First-principles data

We ran RPBE-D3//r2SCAN+rVV10 on trimethylsiloxy-functionalized α-cristobalite SiO<sub>2</sub>(101) (2.4 OSiMe3 and 2.4 OH per nm²) with adsorbed HCOOH (coverage 0.61 per nm², reacted: C2H5O2 (with CH3 from the surface, on Si)) (remark: not checked against measurements; one of several forms of this termination; other products may be lower) and found that its reactive adsorption energy E<sub>ads</sub> vs. gas-phase adsorbate (more negative = stronger binding) is -1.11 eV.